Computed values

Crystal & Case & Theory & Remark & Bader charge of the reacting O atom at the transition state [e] & Bader charge of the reacting Ru atom at the transition state [e] & Bader charge of the reacting C atom at the transition state [e] \\
\hline
amorphous SiO2 surface with an OH density of 4.1 nm⁻² & reaction Ru(dmbd)(CO)3 → Ru(dmbd)(CO)2* + CO (Ru(dmbd)(CO)3 = tricarbonyl(2,3-dimethylbutadiene)ruthenium) at a full inhibitor layer of bis(dimethylamino)dimethylsilane (bound by SiMe2(NMe2)2 + H* → SiC4H12N* + C2H7N; 2.1 per nm²), slab cell with a surface area of 1.45 nm² & r2SCAN+rVV10 & one patch of a glass that a learned potential made; the slab has a lower form & -1.45 & 0.85 & 1.16 \\